LiHgVO₄ (P4̄2₁m); r2SCAN+rVV10; phononic thermal conductivity κph parallel to the crystallographic a axis at 300 K from the BTE at the r2SCAN level 3.63 W/mK; lattice thermal cond. κ_latt ∥ b (T = 300 K, r2SCAN, Boltzmann eq.) 3.63 W/mK; c-axis lattice thermal conductivity at 300 K from the Boltzmann transport equation with r2SCAN 1.04 W/mK; κ-weighted median phonon MFP (r2SCAN, BTE, 300 K) 12.6 nm; isotope-pure κph at T = 300 K, averaged over directions (BTE, r2SCAN) 2.78 W/mK; proportion of heat-carrying phonon scattering due to four-phonon interactions in an r2SCAN BTE calculation at 300 K 21.3 %
ordered Cd₀.₇₅Zn₀.₂₅Te (P4̄3m); HSEsol, of the electrons alone, at long wavelengths; birefringence Δn 0.000; refractive index (RI) 2.702
ordered Ba₁.₅Sr₀.₅ZnWO₆ (R3m); DFT (r2SCAN); magnetic moment 0.00 Bohr magnetons per atom
(103) defect chalcopyrite ZnGa₂Se₄ surface (I4̄); r2SCAN+rVV10; surface energy 0.68 J m-2
LiSc₄GeTe₄ (I4/m); r2SCAN+rVV10; formation enthalpy -1.23 eV/atom
Co₅Ni₄ (I4/mmm); DFT (r2SCAN); volume 10.6 A^3/atom
K3Mn2O8 (R-3m); r2SCAN+U; density 2.95 g/cm^3; energy relative to the most stable decomposition products 43 meV per atom; DOS at the Fermi level 0.29 per eV per atom
La₃GaO₆ (Cmc2₁); phonons at Γ and the response to a field (r2SCAN); zero-frequency dielectric constant ε(0) given to AMSET 17.3; ħω_po 59 meV
SrPbTeO₆ (P312); DFT (r2SCAN); calculated Eg (direct) 2.45 eV
PrThCo₄ (Pmmm); DFT (r2SCAN); formation enthalpy -0.04 eV/atom
Nb2PdAl3 (P63/mmc), (11-20) surface; DFT (r2SCAN); work function Φ 4.42 eV
La₄MgMo₂O₁₂ (C2/m), temperature: 300, grain: 50; Boltzmann equation in r2SCAN+U; mean phonon Γ/ω at 300 K (r2SCAN+U BTE) 9.03 %